Within MACE-MPA-0 (machine-learned potential), MgZnSnGeO6 in R3, #146 is found to have a bulk modulus of 129 GPa.
Within PBE0@PBE, the (010) face of monoclinic Li<sub>3</sub>Zn<sub>2</sub>SbO<sub>6</sub> in C2/m, #12 (13.7 Å thin film) is found to have an ionization energy of 7.45 eV.
The Ge<sub>P</sub> defect (site 2 of 2) in monoclinic B<sub>6</sub>N<sub>3</sub>AsP<sub>2</sub> in Cm, #8 (1-in-4 replacement) was studied in PBEsol, where its substitution energy equals 2.06 eV.
A free-standing 2D crystal of Sb<sub>4</sub>S<sub>3</sub>Te<sub>3</sub> was studied in PBEsol (remark: doubtful), where its electron affinity equals 4.30 eV.
Within PBEsol, the (100) face of orthorhombic AgInBi in Imm2, #44 (4.8 Å thin film) is found to have a mean distance to the nearest neighbour of 2.967 Å, a distance between the film's outermost nuclei of 3.384 Å and a shortest distance between two atoms of 2.689 Å.
Within PBEsol, the Vac<sub>Ge</sub><sup>×</sup> defect in hexagonal-diamond germanium (48-atom simulation cell, with respect to the elemental phases) is found to have a formation energy of 2.18 eV. In the lab, Ge (Fd-3m) shows a vacancy formation energy of 192.9 kJ/mol.
Within EAM (force field), cubic PdAu in Pm-3m, #221 is found to have a volume of 16.1 Å³/atom.
Within SevenNet-0 (machine-learned potential), the (110) face of tetragonal Ru<sub>2</sub>Co<sub>3</sub>Si<sub>5</sub> in P4/mmm, #123 (4.1 Å thin film) is found to have a surface energy of 0.97 J/m2.
The (100) face of tetragonal HfZr<sub>4</sub>O<sub>10</sub> in I4/m, #87 (8.0 Å thin film) was studied in PBE0@PBE, where its electron affinity equals 2.45 eV.
Within PET-OMat-S (machine-learned potential), Sr4MoWCr2O12 in I4/mmm (remark: not the ground state) is found to have a shear modulus (Hill average) of 86.11 GPa, a Young's modulus (Hill average) of 216.8 GPa, a highest zone-centre vibration of the computed cell of 888.3 cm⁻¹, a Poisson's ratio (Hill average) of 0.259, a longitudinal speed of sound in a polycrystal of 6.650 km/s and a transverse speed of sound in a polycrystal of 3.793 km/s.
The (10-10) face of trigonal CoNi<sub>2</sub>Si<sub>6</sub> in P-3m1, #164 (13.0 Å thin film) was studied in PBEsol, where its surface energy equals 1.82 J/m2.
Within MACE-MPA-0 (machine-learned potential), orthorhombic silver thiophosphate in Pmn2<sub>1</sub>, #31 is found to have a formation energy of -0.19 eV/atom.
Within PBE, the Ge<sub>Si</sub><sup>×</sup> defect (site 2 of 10) in monoclinic Ge<sub>2</sub>Si<sub>5</sub> in Cm, #8 (42-atom supercell, Ge-rich conditions) is found to have a formation energy of 0.06 eV.
cubic manganese disulfide in Pa-3, #205 was studied in PBEsol, where its net magnetic moment equals 0.33 μB/atom.
The (100) face of orthorhombic NbWO<sub>4</sub> in Cmmm, #65 (10.6 Å thin film) was studied in PBE, where its theoretical band gap equals 0.00 eV.
Within r2SCAN+rVV10, a neutral Li interstitial in MnMoO4 in P2/c (24-atom cell, from the pure elements) (remark: not the ground state; doubtful: it includes the strain energy of another functional's geometry) is found to have a formation energy of -1.73 eV.
A neutral N interstitial in delta′-NbN in P63/mmc (36-atom cell, N-rich) was studied in MACE-MPA-0 (machine-learned potential), where its formation energy equals 3.27 eV.
Within PBE, the (100) face of tetragonal Sr<sub>2</sub>ZrTiO<sub>6</sub> in I4/m, #87 (8.5 Å thin film) is found to have a mean distance to the nearest neighbour of 2.060 Å, a distance between the film's outermost nuclei of 7.729 Å and a shortest distance between two atoms of 1.774 Å.
tetragonal Mo<sub>6</sub>IrCu in P4/mmm, #123 was studied in PBE, where its lattice constant a equals 3.936 Å and its lattice constant c equals 7.822 Å.
A free-standing 2D crystal of 1T-hafnium disulfide (4L) was studied in optB86b-vdW, where its cleavage energy equals 0.38 J/m2.
Within PET-OMat-S (machine-learned potential), the Ni<sub>Cu</sub> defect in L10 AuCu in P4/mmm, #123 (1-in-16 replacement) is found to have a substitution energy of 0.29 eV.
Within LDA, a (110) film of NaBi (about 12 Å thick ({100} on the underlying cubic axes), with Cd for the outermost Na) (remark: doubtful) is found to have a density of states within about 0.2 eV of the Fermi level of 0.354 states/eV per atom.
The (001) face of orthorhombic ruthenium disulfide in Pnnm, #58 (3.6 Å thin film) was studied in r2SCAN, where its mean distance to the nearest neighbour equals 2.200 Å, its distance between the film's outermost nuclei equals 2.487 Å and its shortest distance between two atoms equals 2.200 Å.
Within PBEsol, Si substituting for B (site 3 of 3) in Al2B3P5 in Cm (1 in 9) is found to have a lattice constant a of 11.76 Å, a lattice constant b of 3.460 Å, a lattice constant c of 8.549 Å, a mean distance from the doped site to its 4 nearest neighbours of 2.258 Å and a change in volume per atom of 2.616 %.